Calculated properties

Calculations on Ba<sub>3</sub>GeSe<sub>4</sub> in P4/mmm, tetragonal with r2SCAN meta-GGA yield an atomic volume of 33.7 Å^3/atom.
With MACE-MPA-0 (machine-learned potential), we obtain for ordered Sn<sub>0.5</sub>Ge<sub>0.5</sub> in P6<sub>3</sub>mc, hexagonal a relative energy vs. the R3m polymorph of -61.81 meV atom⁻¹.
Calculations on InAl5N6 in P3m1 (at 15 GPa) with DFT (PBEsol) yield an atomic volume of 10.5 Å^3/atom.
With PW91, we obtain for δ′-niobium mononitride in P6<sub>3</sub>/mmc, hexagonal (initially NiAs-type) a density of states within about 0.2 eV of the Fermi energy of 0.318 states/eV per atom and a Fermi velocity averaged over the Fermi surface of 3.999 10⁵ m/s.
Calculations on VSi5C6 in P-4m2 (at 5 GPa) with revTPSS yield a theoretical E<sub>g</sub> of 0.00 eV.
With AM05, we obtain for Be<sub>3</sub>La<sub>2</sub>P<sub>4</sub> in P-6m2, hexagonal (-0.75% (0001) biaxial strain) a lowest optical-branch frequency at the BZ center (negative for an imaginary mode) of -43.02 cm-1.
With DFT (PBEsol), we obtain for ordered HgSe<sub>0.5</sub>Te<sub>0.5</sub> in P3m1, trigonal a crystal density of 7.929 g/cm3, a mean NN distance of 2.704 Å, a cell length a of 4.477 Å, a cell parameter along the c axis of 7.333 Å and an average Hg-site bond length (4 nearest neighbors) of 2.746 Å.
Calculations on InGa<sub>3</sub>Al<sub>2</sub>P<sub>6</sub> in P-4m2, tetragonal (-3% (110) biaxial strain) with DFT (PBEsol) yield a lowest optical-branch frequency at the BZ center (negative for an imaginary mode) of 56.84 cm-1.
Experimentally, HgTe (zincblende, F-43m) has a density of 8.21 g/cm³. Calculations on NaCl-type mercuric telluride with DFT-LDA yield a crystal density of 10.29 g/cm3, a mean NN distance of 2.980 Å, a cell length a of 5.961 Å and an average Hg-site bond length (6 nearest neighbors) of 2.980 Å.
In the lab, La2O3 (P-3m1) shows a formation enthalpy of -1794 kJ/mol, or -3.719 eV/atom (A-type). Calculations on A-lanthanum(III) oxide with DFT (PBE) yield a ΔH<sub>f</sub> of -3.45 eV atom⁻¹.
With DFT (PBEsol), we obtain for NbAsO<sub>5</sub> (niobyl arsenate) in P4/nmm, tetragonal a m<sub>e</sub>* of 0.49 m_0.
With DFT (PBE), we obtain for YScInN3 in P3m1 (+3% biaxial strain in the (0001) plane, other dimensions held) an ε<sub>s</sub> of 88.3.